Relaxed structures from a DFT study of an O vacancy near the interface of Al2O3 on As-terminated GaAs(001)

They can include metastable forms and reference structures, such as a clean host or a free molecule. Learned potentials proposed many of the starting structures, and made any amorphous part.

A periodic cell (Al112As112Ga96H8O155), relaxed in HSE06:
483
Lattice="11.3358 11.3358 0 -11.3358 11.3358 0 -0.0883 -0.3394 31.3893" pbc="T T T"
As -1.701 3.464 0.047
As -1.69 14.805 0.021
As 1.139 6.532 0.265
As -3.798 7.324 0.315
As -7.712 14.873 0.266
As 3.62 14.861 0.269
As 1.121 17.852 0.258
As -3.8 18.659 0.305
As -10.455 11.748 0.38
As 0.874 11.755 0.379
H 0.067 5.476 0.501
H 0.053 16.799 0.517
As -1 10.035 0.567
As -0.991 21.368 0.562
As -6.467 10.158 0.737
As 4.861 10.155 0.745
As -4.766 11.931 0.915
As 6.568 11.928 0.908
Ga -2.742 5.295 1.392
Ga -2.752 16.626 1.373
Ga -0.157 2.542 1.634
Ga -0.155 13.876 1.617
Ga 2.721 5.292 1.697
Ga -5.952 14.027 1.739
Ga 5.386 14.025 1.737
Ga 2.719 16.626 1.688
Ga 0.054 8.079 1.802
Ga 0.054 19.408 1.8
Ga -5.434 8.189 1.883
Ga 5.906 8.181 1.878
Ga -8.57 11.029 1.877
Ga 2.762 11.037 1.875
Ga -2.752 10.956 2.078
Ga 8.585 10.953 2.069
As 4.245 6.755 3.05
As -4.256 15.324 2.984
As 7.077 15.326 2.986
As 4.242 18.091 3.048
As -1.483 6.695 3.111
As 1.331 15.208 3.148
As -1.489 18.025 3.102
As 1.336 3.872 3.156
As 1.45 9.502 3.241
As 1.452 20.831 3.243
As -7.204 12.518 3.273
As -1.392 12.521 3.286
As 4.131 12.521 3.27
As 9.945 12.51 3.292
As -4.183 9.554 3.45
As 7.154 9.551 3.443
Ga -5.672 16.679 4.494
Ga 5.659 16.679 4.495
Ga -0.054 5.315 4.559
Ga 2.88 8.095 4.614
Ga 0.01 10.992 4.621
Ga 5.611 11.057 4.643
Ga -2.922 13.931 4.567
Ga 8.414 13.93 4.565
Ga -0.059 16.649 4.554
Ga 2.88 19.426 4.621
Ga 0.012 22.318 4.628
Ga -2.771 8.061 4.713
Ga -5.724 11.058 4.653
Ga -8.612 13.893 4.685
Ga 2.72 13.896 4.679
Ga -2.77 19.392 4.707
As -1.478 3.947 6.021
As -4.296 6.702 6.039
As 1.404 6.708 5.992
As -7.111 9.584 6.036
As -1.387 9.57 6.05
As 4.224 9.586 6.028
As -4.278 12.478 6.019
As 7.053 12.477 6.009
As -7.097 15.306 5.993
As -1.478 15.282 6.023
As 4.232 15.305 5.991
As -4.295 18.037 6.038
As 1.399 18.038 5.994
As -9.956 12.409 6.079
As 1.379 12.41 6.073
As -1.389 20.894 6.053
Ga -0.065 2.507 7.443
Ga 2.821 5.347 7.449
Ga -5.68 8.176 7.444
Ga 0.032 8.151 7.436
Ga 5.655 8.182 7.436
Ga -2.848 11.019 7.417
Ga 8.48 11.016 7.405
Ga -0.063 13.84 7.441
Ga -5.699 13.884 7.432
Ga 5.629 13.879 7.424
Ga 0.029 19.474 7.447
Ga -2.873 5.326 7.477
Ga -8.52 10.997 7.479
Ga 2.816 10.999 7.471
Ga -2.872 16.663 7.478
Ga 2.814 16.675 7.452
As 1.383 3.923 8.846
As -1.424 6.766 8.843
As -4.257 9.604 8.848
As 7.067 9.61 8.841
As 4.243 12.444 8.85
As 4.225 6.787 8.861
As 1.407 9.566 8.876
As -7.088 12.449 8.853
As -1.454 12.423 8.873
As 9.869 12.421 8.858
As 1.382 15.245 8.853
As -4.288 15.258 8.891
As 7.043 15.25 8.878
As -1.429 18.088 8.858
As 4.223 18.111 8.863
As 1.404 20.898 8.88
Ga -0.032 5.343 10.274
Ga -2.832 8.183 10.264
Ga 2.823 8.183 10.317
Ga -5.661 11.042 10.271
Ga -0.031 10.977 10.27
Ga 5.669 11.045 10.279
Ga -2.862 13.844 10.301
Ga 2.815 13.843 10.274
Ga 8.456 13.83 10.292
Ga -8.521 13.858 10.266
Ga -5.687 16.721 10.276
Ga -0.037 16.651 10.286
Ga 5.641 16.696 10.272
Ga -2.842 19.529 10.252
Ga 2.818 19.505 10.314
Ga -0.052 22.313 10.256
As -9.957 12.407 11.62
As -1.489 3.957 11.676
As 1.394 6.742 11.709
As -4.24 6.757 11.673
As -7.084 9.63 11.678
As -1.445 9.58 11.725
As 4.243 9.637 11.691
As -4.239 12.422 11.74
As 1.411 12.378 11.655
As 7.081 12.423 11.745
As -7.116 15.323 11.676
As -1.476 15.27 11.734
As 4.228 15.289 11.683
As -4.25 18.131 11.685
As 1.382 18.062 11.703
As -1.472 20.927 11.712
Ga -0.071 2.477 12.988
Ga -5.633 8.211 13.043
Ga -0.036 13.763 13.034
Ga -0.04 8.13 13.13
Ga 5.704 8.259 13.077
Ga -8.543 11.033 13.07
Ga 2.838 11.034 13.148
Ga -5.649 13.941 13.053
Ga 5.675 13.915 13.105
Ga 2.799 16.66 13.139
Ga -0.076 19.458 13.089
Ga -2.898 5.338 13.177
Ga 2.807 5.355 13.168
Ga -2.832 10.991 13.193
Ga 8.488 11.002 13.209
Ga -2.871 16.747 13.175
As 1.341 3.824 14.426
As -7.159 12.596 14.386
As 1.377 15.122 14.445
As 1.369 20.882 14.436
As 4.291 6.873 14.497
As 1.394 9.554 14.513
As 4.237 12.544 14.499
As 9.966 12.454 14.506
As 4.287 18.172 14.455
As -1.431 6.716 14.595
As -4.275 9.541 14.601
As 7.028 9.587 14.633
As -1.351 12.382 14.577
As 7.027 15.282 14.632
As -4.327 15.352 14.585
As -1.434 18.114 14.647
Ga -5.822 11.11 15.707
Ga -2.691 14.017 15.839
Ga -0.134 5.072 15.927
Ga -11.232 11.016 15.905
Ga 5.664 11.202 15.944
Ga -0.078 16.449 15.875
Ga 2.833 19.554 15.858
Ga 5.484 5.39 16.03
Ga 2.858 8.231 15.968
Ga 8.527 13.812 15.993
Ga -8.562 13.887 15.97
Ga 2.8 13.852 16.03
Ga 5.471 16.686 15.996
Ga -2.774 8.141 16.09
Ga 0.086 10.937 16.058
Ga -2.789 19.616 16.126
As 1.934 6.108 16.999
As -4.147 12.381 16.986
As 1.95 17.46 16.969
As -7.658 10.257 17.14
As 9.572 10.204 17.17
As 3.713 10.239 17.318
As 3.687 4.4 17.417
As -9.467 11.992 17.374
As 3.688 15.745 17.43
As -1.261 3.616 17.482
As -4.344 6.713 17.485
As -1.08 9.307 17.519
As 1.902 11.962 17.493
As 7.096 12.464 17.466
As -1.202 14.988 17.455
As -4.276 18.077 17.522
H 6.012 13.565 17.619
Al -2.981 10.536 18.046
H -4.903 13.056 18.11
H 1.535 6.382 18.428
H 1.487 17.763 18.371
Al -2.788 5.142 18.58
Al -2.643 16.576 18.566
O -3.893 10.189 19.444
Al -1.277 21.186 19.436
Al -7.143 10.29 19.503
Al 4.559 10.397 19.631
O -1.83 6.108 19.659
Al -4.989 7.505 19.704
O -1.616 17.448 19.702
Al 6.448 7.397 19.78
O -6.375 8.754 20.023
O -0.431 19.678 19.992
O 5.206 8.785 20.138
O -6.145 11.711 20.127
O 5.702 11.734 20.075
O -3.165 15.632 20.086
O -3.238 4.242 20.15
O 2.385 7.663 20.222
O 8.461 10.1 20.194
O -8.799 10.373 20.166
Al 1.07 9.025 20.282
Al 1.63 11.935 20.34
O -8.682 13.437 20.284
O 2.713 13.51 20.28
O 2.187 18.849 20.251
O -6.226 6.282 20.38
O -0.004 7.587 20.416
O 0.235 13.255 20.43
O -5.939 14.639 20.42
Al 1.192 20.447 20.422
O 0.054 22.02 20.445
O 5.161 6.279 20.476
Al -4.356 11.406 20.53
Al 7.414 11.449 20.485
Al -9.888 11.984 20.462
O -3.294 12.854 20.475
O 5.394 14.528 20.496
O 8.306 12.941 20.638
Al 4.376 12.974 20.633
Al -6.996 13.217 20.604
O 0.319 15.976 20.614
O 0.237 2.03 20.66
O 0.236 4.73 20.674
Al -7.435 7.519 20.712
Al 4.01 7.597 20.742
O 3.393 11.183 20.706
O 2.715 4.858 20.806
Al 1.227 6.249 20.754
O -3.638 7.819 20.798
Al -4.162 14.409 20.765
O 2.804 16.099 20.828
Al 1.502 17.268 20.813
Al 1.473 3.442 20.946
Al -1.573 4.761 20.918
Al -1.731 7.392 20.88
O 7.794 7.717 20.854
Al 7.146 14.334 20.86
Al 1.485 14.617 20.928
Al -1.48 16.064 20.895
Al -1.712 18.739 20.952
Al 4.462 4.765 21.124
Al -1.376 12.936 21.078
Al 4.565 16.048 21.128
Al -1.342 1.704 21.361
Al 7.924 9.181 21.938
O -1.684 14.508 21.941
O -1.748 8.879 22.042
O -1.696 3.29 22.128
Al -3.512 8.996 22.111
O -1.239 11.553 22.059
O -1.754 6.038 22.167
O 1.11 9.218 22.154
O -4.073 10.724 22.16
O 7.295 10.865 22.242
O -1.625 17.325 22.181
O -1.681 20.2 22.223
O 1.083 20.42 22.193
O -9.541 11.976 22.3
O 1.601 12.008 22.253
O -7.62 7.74 22.446
Al -0.445 10.069 22.438
O 4.401 12.912 22.404
O -6.95 13.044 22.363
Al -0.384 21.471 22.417
O 3.814 7.726 22.479
O 10.163 11.75 22.548
O 1.248 17.719 22.531
O 1.325 6.492 22.568
O -4.337 14.23 22.554
O 6.945 14.129 22.663
Al 3.268 11.566 22.763
O -6.536 15.842 22.842
O 4.821 16.185 22.815
O 1.481 3.491 22.895
O 1.402 14.774 22.898
Al 2.1 8.032 22.987
O -7.109 10.266 22.963
Al -7.919 11.715 23.041
Al 2.037 19.233 23.038
O 6.717 8.498 23.218
O -4.72 8.415 23.291
Al -6.464 8.766 23.325
Al 4.978 8.783 23.323
O 4.042 10.164 23.292
Al -2.75 14.323 23.335
Al -5.914 14.026 23.392
Al -2.82 3.027 23.457
Al 1.375 1.844 23.568
Al 1.327 13.121 23.596
Al 5.483 13.589 23.569
Al 1.32 5.125 23.663
Al 1.287 16.385 23.703
Al -3.806 11.488 23.767
Al -1.834 5.901 23.885
Al 7.595 11.479 23.875
Al -1.804 17.2 23.907
O -2.621 12.776 24.095
O -0.229 10.339 24.207
O -0.065 21.695 24.211
O 8.656 12.858 24.301
O -2.824 15.739 24.349
O -2.871 4.481 24.401
O -5.274 12.242 24.358
O 2.725 12.376 24.415
O -2.557 7.382 24.464
O 6.056 12.104 24.471
O -8.582 12.466 24.509
Al 4.59 16.364 24.527
O -2.572 18.664 24.477
O 0.007 1.816 24.63
Al 4.585 5.046 24.598
O -0.254 5.352 24.618
O 2.76 5.584 24.614
O -2.708 10.357 24.632
O 8.75 10.369 24.64
Al 10.111 11.749 24.565
O 2.717 16.938 24.588
O 2.056 8.53 24.69
O -0.052 13.064 24.67
O -0.251 16.67 24.671
O 2.059 19.814 24.689
Al 6.794 7.593 24.841
Al -1.324 11.702 24.771
Al -4.697 7.626 24.943
O -6.359 14.648 24.943
O 4.954 14.613 24.861
O -6.468 8.217 25
O 4.995 8.158 24.981
O -5.025 17.202 25.003
O -5.061 5.909 25.113
Al -2.239 8.82 25.405
Al 0.757 9.545 25.403
Al -2.183 20.155 25.372
Al 0.796 20.851 25.42
Al 3.547 8.899 25.751
Al -3.827 16.144 25.814
Al -3.838 4.864 25.867
Al -7.888 9.009 25.861
O -7.071 10.589 25.951
Al -5.705 11.692 25.989
O 4.153 10.505 26.103
Al 5.56 11.55 26.084
Al 2.798 11.861 26.115
Al -8.456 11.871 26.188
O -3.786 8.46 26.32
O 7.61 8.462 26.282
O -0.623 8.749 26.311
O -0.575 20.054 26.303
Al 0.02 1.982 26.407
Al -0.517 5.079 26.421
Al 2.715 5.985 26.398
O -9.382 10.312 26.421
O 1.699 10.508 26.429
O 4.123 16.301 26.435
Al 2.732 17.337 26.362
O 4.15 5.011 26.491
O 10.355 11.847 26.524
Al 0.007 13.303 26.461
Al -0.512 16.435 26.501
O -2.325 5.587 26.633
O -1.096 11.868 26.586
O -2.361 16.897 26.593
Al -6.592 14.699 26.721
Al 4.735 14.667 26.655
O 1.738 1.846 26.841
O -6.856 12.839 26.833
O 4.467 12.813 26.808
O 1.75 13.269 26.791
O -4.336 11.39 26.937
O 6.541 15.11 26.943
O -0.693 3.452 26.985
O 1.101 5.596 26.962
O 3.142 7.651 26.95
O 6.968 11.259 26.966
O -0.722 14.785 26.997
O -4.776 15.125 26.963
O 1.139 16.935 26.968
O 3.162 18.983 26.983
Al -3.626 8.35 28.046
Al 7.734 8.393 28.011
Al -0.231 8.678 28.123
Al -0.197 20.003 28.124
Al -1.011 11.642 28.35
Al 10.362 11.643 28.291
Al -2.487 5.595 28.412
O 3.756 14.449 28.41
O -7.56 14.465 28.421
Al -2.512 16.959 28.372
O -3.897 6.682 28.522
Al 1.808 13.718 28.539
O -3.901 18.064 28.502
Al 1.753 2.339 28.584
O -1.938 8.586 28.644
O -0.786 16.837 28.634
O -1.904 19.927 28.627
O -0.098 1.758 28.75
O 1.026 7.602 28.675
Al 2.94 7.697 28.743
O 0.161 10.319 28.722
Al 6.949 11.416 28.675
Al -4.391 11.457 28.651
Al -6.874 12.713 28.742
Al 4.45 12.69 28.714
O -0.087 13.089 28.698
Al -4.534 14.894 28.741
Al 6.799 14.862 28.715
O 1.056 18.938 28.702
O 0.222 21.659 28.674
O -0.792 5.466 28.766
Al 2.976 19.015 28.771
O -2.874 3.969 28.874
Al 1.034 5.721 28.894
O -2.874 15.348 28.895
Al 1.058 17.063 28.887
O 2.902 5.885 29.035
O -6.182 11.075 28.991
O 5.139 11.06 29.008
O -5.097 13.249 29.002
O 6.234 13.218 28.972
Al -0.752 14.858 29.046
Al -0.75 3.523 29.09
O 8.829 11.335 29.115
O -8.646 12.206 29.082
O 2.672 12.214 29.059
O 1.087 15.224 29.135
O 2.923 17.209 29.074
O 1.102 3.879 29.151
O -4.239 9.507 29.244
O -2.549 11.331 29.154
O -6.477 7.759 29.296
O 4.826 7.782 29.287
O 7.144 9.519 29.252
O -8.367 9.403 29.382
O 2.913 9.411 29.378
O -5.681 16.193 29.388
O 5.663 16.156 29.392
Al 1.744 10.751 29.54
Al 3.897 4.483 29.612
Al -9.555 10.725 29.564
Al 3.907 15.794 29.615
Al 6.102 6.567 29.734
Al -6.545 9.519 29.736
Al 4.712 9.528 29.75
Al -5.228 6.524 29.756
Al -2.551 9.702 29.991
Al 8.832 9.718 29.964
H -4.481 11.766 30.85
H 6.857 11.766 30.842
